PBE0 predicts that Ag2Li2S4Ti [Cm, #8] (remark: doubtful: it includes the strain energy of another functional's geometry) has an energy relative to the I-42m order of -14.98 meV/atom.